Computed values

| crystal | system | functional | work function [eV] |
|---|---|---|---|
| rock-salt plutonium monoantimonide(001) surface | 15.4 Å film | PBEsol+SOC | 3.96 |